Computed values

| Formula | Symmetry | Method | Debye temperature ΘD from the average sound velocity [K] |
|---|---|---|---|
| Al₄N₃P | Cm | PET-OMAD-S (machine-learned potential) | 690.2 |